Computed values

Crystal & Symmetry & Case & Functional & Remark & Result \\
\hline
gaseous CuClBr & - & name: bromochlorocopper & ωB97M-V//ωB97X-D3(BJ) & - & change in the cation's energy on relaxing from the neutral's geometry (the cation is rearranged) -0.65 eV; change in the anion's energy on relaxing from the neutral's geometry -0.05 eV \\
cubic ZnSe & - & Cu_Zn center, Δμi = 0 for all elements, relative to the elemental phases & r2SCAN with HSE06 band edges & not checked against measurements & formation energy with Fermi level in mid gap 1.50 eV; most stable charge with Fermi level in mid gap -1 e \\
wurtzite AlN with Zn on 12.5% of the cation sites and W on 4.17% of the cation sites & - & stress-free, one quasi-random Al40Zn6W2N48 cell & r2SCAN+rVV10 & - & effective coordination number of Al 3.9; mean bond length of Al 1.886 Å; effective coordination number of Zn 3.9; mean bond length of Zn 2.021 Å; effective coordination number of W 3.9; mean bond length of W 1.871 Å \\
clean TiN(100) & - & reaction [CH3O]* + Ru(PhEt)(Et-chd) → [CH3O]Ru(PhEt)* + Et-chd (Ru(PhEt)(Et-chd) = (1-ethyl-1,4-cyclohexadiene)(ethylbenzene)ruthenium) at a full inhibitor layer of trimethoxy(propyl)silane (bound by Si(nPr)(OMe)3 → SiC5H13O2* + CH3O*; 1.7 per nm²), 1.78 nm² supercell & r2SCAN+rVV10 & not checked against measurements; a spectator ligand has slipped on or left its metal; from a constrained structure, not a true saddle & transition-state energy (relative to the separated reactants) 1.72 eV \\
amorphous In-Ga-Zn oxide (In:Ga:Zn = 2:3:1) & - & O atom (bonded to 3 In and 1 Zn; 2.88 Å from the defect) at an O vacancy holding two H (charge 0; as two H on metals; the missing O was bonded to 1 In and 2 Ga; nearest metals Ga at 1.8 Å, In at 2.1 Å, Ga at 2.5 Å, Zn at 3.3 Å and Ga at 3.4 Å) & r2SCAN & not checked against measurements; a learned potential made the glass; with the core hole its sign may differ & initial-state O 1s binding-energy shift (relative to its element's mean in the defect-free film) 0.44 eV; initial-state O 1s binding-energy shift (relative to the same atom without the defect) -0.12 eV \\
reaction Mo(EtCp)* + O* → Mo(cyclo[C(CHCH3)CHCHCHCH])* + OH* on Mo(110) & - & - & optB88-vdW//rev-vdW-DF2 & this method puts whole depositions too far uphill & reaction energy (each species adsorbed separately) 0.58 eV \\
Al2Sc & Fd-3m & antisite disorder, S_LRO = 0.76, versus 1 for the ordered crystal and 0 for random site occupancy & r2SCAN on PBEsol geometries & - & rough share of the projected density of states at the Fermi level (on Sc) 85 %; rough share of the projected density of states at the Fermi level (on Al) 15 % \\
amorphous HfO2 with 6.7 OH per nm² & - & reaction Hf(NMe2)4 → HfC8H24N4(H)* (in which the surface's O-H bond parts, with what it took from the surface in brackets; Hf(NMe2)4 = tetrakis(dimethylamido)hafnium) at a full inhibitor layer of aniline (bound by aniline + OH* → C6H6N* + H2O; 4.2 per nm²), 1.19 nm² cell, gas at 10 Pa & transition-state theory on r2SCAN+rVV10 & not checked against measurements; one patch of a glass that a learned potential made; with estimated vibrations & Arrhenius activation energy of the reaction from the adsorbed state (250 °C) 1.26 eV; log10 of the prefactor of the reaction from the adsorbed state in s⁻¹ (250 °C) 9.0; log10 of the rate constant of the reaction from the adsorbed state in s⁻¹ (250 °C) -3.1; log10 of the forward rate per site in s⁻¹, ignoring the reverse reaction (250 °C) -12.3 \\
AlH2Cl adsorbed on the Al/Rh termination of RhAl(110) & - & - & rev-vdW-DF2 & - & zero-point energy change on adsorption 0 eV; net Bader charge on the adsorbate 0.68 e; work function change on adsorption (one adsorbate per 1.01 nm²) 0.14 eV; highest harmonic wavenumber of the adsorbate 1762 cm-1 \\
CoSi2 & Fm-3m & silicon vacancy migration, diffusion of a constituent element & RPBE on r2SCAN geometries & not checked against measurements; an upper bound; activation energies built on it missed their lab check & migration barrier (in all three dimensions) 1.67 eV \\
gas-phase dissociative ionization e⁻ + SiF2(OSiMe3) → SiF2⁺ + OSiMe3 + 2 e⁻ & - & - & B2GP-PLYP-D3(BJ)//ωB97X-D3(BJ) & not checked against measurements & thermochemical threshold energy at 0 K 14.47 eV \\
amorphous SiO2 with 4.1 OH/nm² & - & tetrakis(dimethylamido)hafnium adsorbed on a full inhibitor layer of dichlorodimethylsilane (bound by SiMe2Cl2 + H* → SiC2H6Cl* + HCl; 2.8 per nm²), 1.45 nm² supercell & transition-state theory on HSE06-D3(BJ)//r2SCAN+rVV10 & not checked against measurements; one patch of a glass that a learned potential made; the slab has a lower form; with estimated vibrations & log10 of the rate constant of molecular desorption in s⁻¹ (150 °C) 11.5; log10 of the rate constant of molecular desorption in s⁻¹ (250 °C) 13.0 \\